DFT results

Sc₃C [R3̄c] | GGA-PBEsol | energy of formation -0.28 eV per atom
TiNbC₂ [P4/mmm] | r2SCAN+rVV10 | energy of formation -0.91 eV per atom
Ba₅LiZn₄ [P4/mmm] | r²SCAN | energy of formation -0.13 eV per atom
AgTlTe₂ [I4̄2d] | AM05 (remark: doubtful: it includes the strain energy of another functional's geometry) | energy of formation -0.05 eV per atom [lab value: AgTlTe2 (phase not stated): formation enthalpy = -71.5 kJ/mol, or -0.185 eV/atom (298 K, EMF)]